formula  symmetry  case  method  remark  result
Ru7C  P3m1  -  DFT-r2SCAN  -  formation enthalpy 0.06 eV/atom
RuGaO$_3$  #155  -  DFT-r2SCAN  -  volume per atom 10.1 Å3/atom
Y$_2$C$_3$Sb  #12  non-spin-polarized  r²SCAN+rVV10  -  formation enthalpy -0.57 eV/atom
Ag2HfGeO5  Pnma  -  DFT-r2SCAN  -  volumetric mass density 7.63 g/cm3; formation energy ΔE$_{cp}$ relative to the most competing phases 105 meV atom⁻¹; cohesive energy of the solid 5.18 eV/atom
monoclinic Nd2TiVO6  #12  -  DFT-HSE06  4f levels left out  calculated smallest direct band-gap energy E$_g$,dir 1.61 eV
Be7SiB2C2  Fd-3m  -  DFT-r2SCAN  -  compression modulus 187 GPa
AlZn$_2$Ru$_4$Mn$_2$Mo$_3$  #139  -  DFT-r2SCAN  -  volumetric mass density 9.50 g/cm3; formation energy ΔE$_{cp}$ relative to the most competing phases 108 meV atom⁻¹; cohesive energy of the solid 4.71 eV/atom; electronic DOS g(E$_F$) 0.48 per eV per atom
V$_2$Rh$_3$O$_{10}$  #14  -  DFT-r2SCAN  -  volumetric mass density 6.14 g/cm3; cohesive energy of the solid 5.26 eV/atom
CuLiNaOF$_2$  #1  -  DFT-r2SCAN  -  formation enthalpy -2.24 eV/atom
K5HfO3N  P-1  -  DFT-r2SCAN  -  volume per atom 26.5 Å3/atom
FeVB$_2$O$_6$  #155  -  DFT (HSE06)  -  HSE06 generalized Kohn–Sham gap underlying the G₀W₀ calculation 2.49 eV
Cr$_{16}$CoBeCd$_6$S$_{32}$  #156  -  DFT-r2SCAN  -  volumetric mass density 4.11 g/cm3; formation energy ΔE$_{cp}$ relative to the most competing phases 17 meV atom⁻¹; cohesive energy of the solid 3.95 eV/atom
high-temperature cubic BaSO$_4$  -  (110) surface  DFT-r2SCAN  perhaps lowered by a distortion  surface energy σ 0.28 J/m2
Ni$_5$CaH$_7$  #186  -  DFT-r2SCAN  -  compression modulus 117 GPa
Ir$_3$WU$_2$  #194  -  the learned potential PET-OMATPES, at its own relaxed structure and not DFT's  -  volume after relaxation with a machine learning potential 18.13 Å3/atom; MLFF-predicted E$_{form}$ after MLFF relaxation -0.535 eV/atom; machine-learned force field energy above the hull of competing phases at MLFF-optimised geometries 58 meV atom⁻¹
Ni$_6$Co  #187  -  DFT-r2SCAN  -  volume per atom 11.0 Å3/atom
GaBa$_2$Si$_2$O$_7$Cl  #100  -  DFT-HSE06  -  calculated bandgap 5.96 eV
TiAu$_2$Cu$_2$O$_4$  #4  -  r²SCAN+U  -  largest atom-resolved magnetic moment 0.58 Bohr magnetons; μ_0M_s 0.00 T; Fermi-level spin polarization magnitude 34 %; magnetic energy difference ΔE = E$_{other}$ − E$_{FM}$ (lowest-energy other order) -53 meV per magnetic atom
Cu$_2$Mn  #129  (111) surface  DFT-r2SCAN  -  work function Φ 4.31 eV
Al$_2$Fe$_3$Ag$_3$O$_3$F$_{12}$  #155  -  DFT-r2SCAN  -  magnetisation μ₀M with spins free to rotate 0.00 T; net magnetization per magnetic atom after relaxation of the spin directions 0.00 Bohr magnetons
MgCs$_2$Ge$_4$  #216  -  DFT-r2SCAN  -  compression modulus 29 GPa
PdAuIn2  Cmcm  -  r²SCAN+rVV10  -  shear modulus 21 GPa; tensile modulus 59 GPa
GaNaH$_4$  #88  (101) surface  DFT-r2SCAN  -  surface energy σ 0.19 J/m2
BiZn2RhO5  Pmmm  -  r²SCAN+rVV10  -  volume per atom 12.3 Å3/atom